First-principles data

Ti4Co7Ge6 (Im-3m) was studied in N12, where its density of states within about 0.4 eV of the Fermi level equals 0.821 states/eV per atom.
Within r2SCAN, PdSi7O16 (P1) (middle pair) is found to have a net spin moment of the cell of 2 μB and a largest spin moment on one atom of 0.749 μB.